| Crystal | Space group | System | Functional | Surface energy [J/m2] |
|---|---|---|---|---|
| ordered Ta₁.₅Nb₀.₅S₃ | P6₃22 | (0001) facet | r²SCAN+rVV10 | 1.33 |